Crystal	Symmetry	System	lab value	Method	Remark	Enthalpy of formation [eV/atom]
HfTaZr₂Ti₄Si₈	Cm, no. 8	-	-	revTPSS	doubtful: it includes the strain energy of another functional's geometry	-0.9
RuCuAl4	P4/mmm	-	-	DFT-LDA	doubtful: it includes the strain energy of another functional's geometry	-0.2
HfZrNbN3	Imm2	-	-	GGA-PBEsol	doubtful: it includes the strain energy of another functional's geometry	-1.9
TiNbCN	I4̄m2, no. 119	-	-	PET-OMAD-S (machine-learned potential)	-	-1.2
CaCu5-type LaNi₅	-	-	formation enthalpy = -0.2745 eV/atom (298 K)	DFT-LDA	-	-0.2
In2Ga3AlSb4As2	Cm	-	-	vdW-DF	doubtful: it includes the strain energy of another functional's geometry	-0.1
Re₃MoO₁₂	P4/mmm, no. 123	-	-	r²SCAN	doubtful: it includes the strain energy of another functional's geometry	-1.8
V₂Al₅	P4/mbm, no. 127	-	-	PET-OMat-S (machine-learned potential)	-	-0.2
CoCuAl2	P4/mmm	-	-	DFT-LDA	doubtful: it includes the strain energy of another functional's geometry	-0.4
Cs₂Pb₂Cl₃IBr₂	Pmm2, no. 25	-	-	DFT-LDA	-	-1.5
Al₃InGa₄O₁₂	P3̄m1, no. 164	-	-	GGA-PBEsol	doubtful: it includes the strain energy of another functional's geometry	-2.1
W₃S₃TeSe₂	Cm, no. 8	ultrathin sheet, 1 monolayer	-	rev-vdW-DF2	-	-0.6